First-principles data

Cu [Fm-3m], ordered alloy with S substituting for 1 of 16 Cu atoms, neutral Cu15S cell with Im-3m symmetry, [110] tension, lateral contraction and shears free to relax | RPBE | true tensile stress at 1% strain: 0.89 GPa | true tensile stress at 2.5% strain: 2.01 GPa | true tensile stress at 5% strain: 3.13 GPa | true tensile stress at 6.2% strain: 3.43 GPa | true tensile stress at 7.5% strain: 3.58 GPa | true tensile stress at 8.8% strain: 3.54 GPa
NTi [Fm-3m], ordered alloy with S substituting for 1 of 8 N atoms, neutral Ti8N7S cell of symmetry Fm-3m, in tension along [100], other stresses relaxed | RPBE | true tensile stress at 1% strain: 4.25 GPa | true tensile stress at 2.5% strain: 9.75 GPa | true tensile stress at 5% strain: 16.9 GPa | true tensile stress at 7.5% strain: 21.6 GPa | true tensile stress at 10% strain: 23.7 GPa | true tensile stress at 12.5% strain: 24.3 GPa
In2O3 [Ia-3], bixbyite (Ia-3), pulled along [110], other stress components allowed to relax | GGA-PBEsol | true tensile stress at 15% strain: 15.7 GPa | true tensile stress at 16.2% strain: 15.4 GPa | true tensile stress at 17.5% strain: 14.5 GPa
AsIn [F-43m], relaxed [111] tensile loading at a fixed hydrostatic pressure of 4 GPa, with the pressurized crystal as the stress and strain reference | GGA-PBEsol | true tensile stress at 30% strain: 14.5 GPa